{"compound": "oxygen vacancy with incorporated selenium near the interface between amorphous SiO2 and the amorphous InGaZnO4 beneath it", "system": "0.8 Å into the amorphous InGaZnO4 from interface 1", "method": "HISS", "remark": "one site in one model; a lower structure may be missing; not checked against measurements", "binding energy (positive if bound) relative to a free Se atom (charge +2 before and after) [eV]": 1.18, "binding energy (positive if bound) relative to a free Se atom (Fermi level at the CBM of amorphous InGaZnO4) [eV]": 3.32}